Computed values

With r²SCAN, we obtain for Na3Ru4O12 [R-3] a modulus of rigidity (G) of 34 GPa and a Young's modulus of elasticity of 89 GPa.